Formula; Case; Method; Remark; Result
low-density a-InGaZnO₄ model with ρ = 5.53 g·cm⁻³; O atom (bonded to 2 In, 1 Ga and 1 Zn at 1.87 to 2.43 Å), defect-free, quenched sample 4; LAK on r2SCAN geometries; "such values missed their lab check; a learned potential made the glass"; quadrupole coupling C_Q of ¹⁷O -2.59 MHz
amorphous 1:3:2 indium-gallium-zinc oxide; "O atom (bonded to 1 In and 2 Ga; 3.92 Å from the defect) at an O vacancy holding two H (charge +2; as one H on metal and a hydroxyl; the missing O was bonded to 1 In, 1 Ga and 2 Zn; nearest metals Ga at 1.7 Å, Zn at 2.1 Å, Zn at 2.3 Å, In at 2.8 Å and Ga at 3.5 Å)"; LAK on r2SCAN geometries; "such values missed their lab check; a learned potential made the glass"; quadrupole coupling C_Q of ¹⁷O 4.72 MHz
amorphous In-Ga-Zn oxide (In:Ga:Zn = 10:1:1); "O atom (bonded to 2 In and 1 Ga; 3.83 Å from the defect) at interstitial H (charge -1; as H on metal; nearest metals In at 1.9 Å, In at 2.3 Å, In at 2.9 Å, Ga at 3.1 Å and Ga at 3.4 Å)"; HSE06 on r2SCAN geometries; "such values missed their lab check; a learned potential made the glass; usually not the lowest form at this charge"; quadrupole coupling C_Q of ¹⁷O 6.18 MHz
amorphous 1:1:2 indium-gallium-zinc oxide; O atom (bonded to 1 In and 3 Zn at 1.91 to 2.13 Å), defect-free, quenched sample 5; DFT (r2SCAN); "such values missed their lab check; a learned potential made the glass"; "quadrupole coupling C_Q of ¹⁷O -2.27 MHz; field-gradient asymmetry η 0.79"
amorphous 3:1:2 indium-gallium-zinc oxide; O atom (bonded to 3 In and 1 Zn at 2.05 to 2.40 Å), defect-free, quenched sample 2; HSE06 on r2SCAN geometries; "such values missed their lab check; a learned potential made the glass"; quadrupole coupling C_Q of ¹⁷O 4.43 MHz